Computed values

compound  symmetry  case  method  result
Ge₄Si₃H₂Se₃Cl₆  P2₁/c, no. 14  -  r²SCAN+rVV10  average volume per atom 25 Å³/atom
ruarsite (RuAsS)  -  (001) facet  r2SCAN  workfunction 5.0 eV